Calculated properties

TlCdAsSe3 (110) in Pmn2_1 by r2SCAN+rVV10 -> ionization potential (IP) 5.52 eV
SnP2 (001) in P-42_1m by DFT (r2SCAN) -> ionization potential (IP) 5.65 eV
scandium orthoaluminate (11-20) in P6_3cm by DFT (r2SCAN) -> ionization potential (IP) 6.51 eV
BaSrPdO3 (001) in Fddd by r2SCAN+rVV10 -> ionization potential (IP) 2.67 eV
dicalcium stannate (10-10) in P-62m by DFT (r2SCAN) -> ionization potential (IP) 6.07 eV
Ra2TiSnO6 (311) in Fm-3m by DFT (r2SCAN) -> ionization potential (IP) 4.77 eV
half-Heusler ZrRuTe (110) by r2SCAN+rVV10 -> ionization potential (IP) 3.90 eV
ZnGaTiN3 (101) in P2_1 by DFT (r2SCAN) -> ionization potential (IP) 5.96 eV
LiTaO3 in R-3c, (01-18) surface by DFT (r2SCAN) -> ionization potential (IP) 6.73 eV
BiGeTe3 in R-3, (0001) surface by DFT (r2SCAN) -> ionization potential (IP) 5.34 eV
MgHfSb2O8 (100) in Cmmm by DFT (r2SCAN) -> ionization potential (IP) 7.74 eV
CeBiNSe2 (001) in P4/nmm by DFT (r2SCAN) -> ionization potential (IP) 5.28 eV
scheelite-type bismuth(III) arsenate (101) by DFT (r2SCAN) -> ionization potential (IP) 6.61 eV
FeAs2 in Pnnm, (010) surface, no spin by DFT (r2SCAN) -> ionization potential (IP) 5.15 eV
IrTe3 (010) in Pca2_1 by r2SCAN+rVV10 -> ionization potential (IP) 5.07 eV
Ge7Se (100) in C2/m by DFT (r2SCAN) -> ionization potential (IP) 4.71 eV
HfSnO4 (11-1) in P2/c by DFT (r2SCAN) -> ionization potential (IP) 7.20 eV
Bi2Ge3Te6 (0001) in R-3m by r2SCAN+rVV10 -> ionization potential (IP) 5.05 eV
NdLuSc2O6 (100) in Pmc2_1 by DFT (r2SCAN) (remark: 4f levels left out) -> ionization potential (IP) 5.29 eV
Cs2Co2PtTe6 (100) in P2_1/c, non-spin-polarized by DFT-PBEsol -> ionization potential (IP) 1.04 eV
Al2Si2O7 in P-1, (010) surface by DFT (r2SCAN) -> ionization potential (IP) 8.50 eV
ZnB2Se4 in Pc, (010) surface by r2SCAN+rVV10 -> ionization potential (IP) 5.73 eV
Hg3SeS2 (101) in P4_2/mnm by r2SCAN+rVV10 -> ionization potential (IP) 5.64 eV
AgHgInS3 (100) in C222_1 by r2SCAN+rVV10 -> ionization potential (IP) 5.71 eV